We ran r2SCAN on Ca2Nb2SnGe (Cmcm) and found that its density of electronic states g(E) within roughly 0.4 eV on either side of the Fermi level is 0.595 states/eV per atom and its mixing energy relative to CaNbGe and CaNbSn in the I4/mmm structure is 19.82 meV per atom.